Within r²SCAN+rVV10, the reaction GeCl2(g) → GeCl2* (addition to dangling bonds; the Ge atom bridges the two sites) at two bonded surface atoms (bare Ge and bare Ge) on H-terminated Ge(110) except at the reaction site (cell cross-section 1.36 nm² parallel to the surface) (remark: one of the step's bonds has already formed) is found to have a ΔE_ZPE of adsorption, prior to reaction of 0.02 eV.
intermediate 1 in the cleavage of the Si-Si bond of Si(SiH3)F2-SiH3, a cluster model of silicon, by F⁻ in water (4 further explicit waters, etchant at 1 mol/L, associative path; at this point: adduct) was studied in B3LYP-D4/C-PCM, where its Si-Si bond distance (bond to the leaving group) equals 2.355 Å.
Within HSE06 on r²SCAN geometries, an O atom (bonded to 2 In and 1 Zn; 3.61 Å from the defect) at an O vacancy with one H 2.6 Å away (charge -1; as H on metal; the missing O was bonded to 2 In and 1 Zn; the metals nearest to the vacant site are In at 1.5 Å, In at 1.9 Å, Zn at 3.3 Å, Zn at 3.4 Å and Zn at 3.5 Å) in amorphous InGaZnO4 of low density (5.53 g/cm³) (remark: such values missed their lab check; a learned potential made the glass; the structure isn't a minimum in HSE06; metals trap two of the electrons, and in HSE06 such forms are almost never as stable as charge +1) is found to have a ¹⁷O C_Q of 5.55 MHz.
the ionization equilibrium [TaO(C3H2O4)(OH)2(H2O)]⁻ ⇌ H⁺ + [TaO(C3H2O4)(OH)3]²⁻ in water (ligand, in any protonation state: malonate) was studied in ωB97M-V/SMD//B3LYP-D4 with no outer waters and a literature proton hydration energy (remark: this method missed its lab check; the method's mean absolute error on like measurements is 4.1 log units), where its −log K_a at 25 °C equals 6.6 and its ΔG° of reaction at 25 °C equals 37.5 kJ mol⁻¹.
the aqueous complexation reaction [Ga(H2O)6]³⁺ + C7H5N2⁻ = [Ga(C7H6N2)(OH)(H2O)4]²⁺ + H2O (ligand, in any protonation state: benzimidazole) was studied in r²SCAN-D4/SMD//B3LYP-D4 with no outer waters (remark: the same calculation in ωB97M-V/SMD missed its lab check; the method's mean absolute error on like measurements is 10.1 log units), where its log10 of the association constant at 25 °C equals 23.6.
Within TASK, V_O + N near the interface of a-Al2O3 on a-InGaZnO4 (at a depth of 0.6 Å in amorphous Al2O3 from interface 1) (remark: one site in one model; shallow levels aren't counted; the passivant doesn't stay bonded at the defect; includes a wider rearrangement of the stack; a more oxidized form may be more stable; its depth differs with its charge) is found to have an energetically favored charge state with the Fermi level at the top of the valence band of amorphous InGaZnO4 of 5 e.
Within r²SCAN with semicore states, an O atom (bonded to 1 Ga and 3 Zn at 1.90 to 2.08 Å) in amorphous Ga-Zn-O with Ga:Zn = 1:1 (quenched structure 4, no defects) (remark: such values missed their lab check; a learned potential made the glass) is found to have a ¹⁷O C_Q of 1.70 MHz.
Within LAK on r²SCAN geometries, an O atom (bonded to 1 In and 2 Ga at 1.85 to 2.11 Å) (the higher in coupling of 2 such) in amorphous In-Ga-Zn oxide (In:Ga:Zn = 1:4:1) (defect-free, quenched sample 7) (remark: such values missed their lab check; a learned potential made the glass) is found to have a ¹⁷O C_Q of 5.18 MHz.
Within r²SCAN-D4/SMD//B3LYP-D4 with no outer waters, the aqueous conversion of [WO2(C3H3O4)2(OH)]⁻ (distorted octahedral, singlet, ligand bound by 3 carboxyl O, protonated at carboxyl O ×2) to [WO(C3H2O4)(C3H3O4)(OH)2]⁻ (octahedral, singlet, ligand bound by 3 carboxyl O, protonated at carboxyl O) (balanced by liquid water; ligand, in any protonation state: malonate) (remark: not checked against measurements) is found to have a standard ΔG at 25 °C of -8.3 kJ mol⁻¹.
Within RPBE//rev-vdW-DF2, Si3H8 on CH2CHCH2-precovered (2.9 nm⁻²) Ni-terminated δ-Ni2Si(100), b<a<c (1.05 nm² of surface per periodic cell) (remark: the same calculation in rev-vdW-DF2 missed its lab check on clean surfaces; the layer rearranges into a higher form than its reference, and a lower one may exist; an adsorbate has partly split; it may split as it lands) is found to have a binding energy to the surface (negative if bound) of -0.30 eV and a shift in adsorption energy vs. the clean surface (positive if weaker) of 1.92 eV.
A freestanding 0.71-nm-thick (111)-oriented thin film of cubic Al3Sc [#221] (3-atomic-layer slab, ordered F adsorption on the top side at a coverage of 3.5 × 10¹⁴ atoms/cm², conduction along [10-1] at 300 K) was studied in DFT-r2SCAN (remark: not checked against measurements), where its (σ/τ)/(σ/τ)_bulk at equal constant τ equals 0.226.
Within rev-vdW-DF2, the band of the twist of BH2 bonded to two Si (mixed with the wag of H bonded to B and Si; one mode per cell) at the reacting site after the step B2H6(g) → BH3* + BH3(g) (at the two atoms of one dimer (bare Si and bare Si)) on otherwise H-covered Si0.25Ge0.75(001)-2×1 (2.5 nm² cell) (remark: the product may have lower forms) is found to have a harmonic normal-mode frequency of 913 cm-1.
ZrCl3(hfac)(g) → ZrCl3(g) + hfac(g) (hfac: hexafluoroacetylacetonato) was studied in ωB97M-V//ωB97X-D3(BJ) (remark: not checked against measurements), where its energy required to break the bond at T = 0 K equals 5.06 eV.
interstitial Ge in a-Si:H with 10 at.% H (q = 0, ensemble mean over amorphous models, lowest-energy site in each) was studied in r²SCAN+rVV10 on r²SCAN geometries (remark: not checked against measurements; a learned potential made the glass), where its solution energy with bulk germanium as the reference state equals -0.40 eV and its insertion energy relative to an isolated Ge atom equals -4.46 eV.
the aqueous-phase HF plus H3O⁺ step cleaving the Ge-Ge bond of Ge(OH)3-GeH3 (cluster representation of germanium) (3 additional explicit water molecules, 1 M preassociated etchant, associative pathway) was studied in ωB97M-V/SMD//B3LYP-D4 (remark: this method missed its lab check; ωB97M-V's barriers for Ge and SiGe are far above those from measured etch rates), where its effective activation Gibbs energy at 25 °C (maximum rise above the lowest preceding minimum, reactants included) equals 175.8 kJ mol⁻¹ and its log10(k_Eyring/s⁻¹) per bond at 25 °C with 1 mol/L pre-associated etchant equals -18.0.
Mg_B-doped cubic BN (F-43m) at 1.56% B-site occupancy (1.3×10^21 cm^-3) (periodic neutral impurities, r2SCAN lattice of the undoped host, spin-orbit coupling neglected) was studied in DFT-r2SCAN (remark: not checked against measurements; its carriers are neither clearly free nor bound; the valence band edge is ill-defined), where its theoretical mean energy of the minority-spin in-gap impurity band above the valence band maximum equals 0.17 eV, its theoretical minimum energy E_min of the impurity-derived minority-spin gap states (vs. VBM) equals 0.09 eV, its theoretical energy from the top of the valence band to the top of the minority-spin impurity band within the bandgap equals 0.28 eV, its electron filling of the in-gap impurity band (minority spin) equals 51 %, its Mg site-projected character of the minority-spin impurity band (IB) within the bandgap equals 4 % and its weight of the minority-spin in-gap impurity band on the neighbors of Mg equals 39 %.
Within r²SCAN+rVV10, a 2-atom Al cluster on bare rutile TiO2(110) (unreacted with the surface) (remark: this method missed its lab check; an atom lies within the surface; the lowest form lies wholly beneath the top layer; the two forms lie at unlike depths, so it's no preference of shape; depends on the slab's thickness) is found to have a total energy difference, heaped or upright configuration minus flat-lying configuration of 3.92 eV.
near-interface H interstitial in the m-ZrO2(001)/a-SiO2 stack (on the a-SiO2 side, 6.8 Å from interface 2, bonds: 1 O at charge +1, 1 Si at charge -1) was studied in HISS (remark: one site in one model; a metastable level in HSE06; the same calculation in HSE06 missed its lab check), where its defect level (0/-1) measured from the valence band edge of monoclinic ZrO2 equals 4.46 eV.
an extra Ag atom in amorphous Al2O3 (charge -1, Fermi level at mid-gap, mean over cells' lowest sites) was studied in DD-PBE0 on r²SCAN geometries (remark: not checked against measurements; a learned potential made the glass; the glass settled further in some cells), where its insertion energy relative to an isolated Ag atom equals 1.99 eV.
A vacancy of La in rhombohedral LaAlO3 [R-3c] (net spin 2 μB at charge -1 and 1 μB at charge -2) was studied in DFT-HSE06 (remark: such values missed their lab check), where its effective mode energy in charge state -1, one-dimensional -1/-2 configuration coordinate equals 20 meV, its E_rel (q = -2, from the q = -1 geometry) equals 1.22 eV, its Huang–Rhys factor in charge state -2, starting from the geometry of charge state -1 equals 42 and its effective mode energy in charge state -2, one-dimensional -1/-2 configuration coordinate equals 24 meV.
Within r²SCAN+rVV10, a two-layer ZrSSe on SnS2 heterostructure in the AbC CaB stacking, with S-Zr-Se sequence from the bottom in the top layer (registry given bottom first, anions in caps, strained to a shared lattice constant a) (remark: not checked against measurements) is found to have an interlayer sliding energy measured from the AbC AbC registry of 76.19 meV per unit cell, a distance from the top atomic plane of the lower layer to the bottom atomic plane of the upper layer of 3.657 Å and a potential step (top vacuum minus bottom vacuum) of -142.7 mV.
Within RPBE ΔSCF on r²SCAN+rVV10 geometries, a surface Co atom (bonded to 9 Co, and to Cl of the adsorbate; level with the adsorbate-free surface's top heavy atom; one of 8 alike) beside reacted InCl3 (split into In (on Co) and 3 × Cl (on Co)) on clean (0001) surface of cobalt (at a coverage of 1.19/nm²) (remark: its lab check passed, but had no case like this; its calibration, in a metal, may not carry over; other products may be lower; about the mean of a spin-split line) is found to have an E_B(Co 2p3/2) (E_F = 0, calibrated to one experimental line) of 778.08 eV.
Within optB86b-vdW on r²SCAN geometries, rhenium replacing silicon (Re_Si) in cubic NiSi2 [#225] (remark: not checked against measurements) is found to have a dissolution energy of Re with elemental bulk Re and Si as reference states of 1.40 eV.
The vacancy–manganese complex (V_N–Mn_Ga) in hexagonal GaN (N↑ − N↓ equivalent to 4 μB at q = +3 and 3 μB at q = +2) was studied in DFT-HSE06 (remark: such values missed their lab check), where its E_rel (q = +3, from the q = +2 geometry) equals 0.78 eV, its Huang–Rhys factor in charge state +3, starting from the geometry of charge state +2 equals 35, its effective mode energy in charge state +3, one-dimensional +3/+2 configuration coordinate equals 19 meV, its E_rel (q = +2, from the q = +3 geometry) equals 0.80 eV, its Huang–Rhys factor in charge state +2, starting from the geometry of charge state +3 equals 33 and its effective mode energy in charge state +2, one-dimensional +3/+2 configuration coordinate equals 21 meV.